Calculated properties

Q: What does r²SCAN+rVV10 give for HgAuBr<sub>4</sub> [C2/c]?
A: The hole mass (along b) is 1.6 m_e and the hole mass (along a) is 1.9 m_e.

Task: estimate the r²SCAN+rVV10 result for KRhTe<sub>2</sub> [P-3m1].
Answer: hole mass (in the ab plane) 1.3 m_e and hole mass (along c) 3.8 m_e